We ran r2SCAN+rVV10 on cubic AgTe₃ in No. 229 and found that its density of states at the Fermi energy is 0.61 per eV per atom.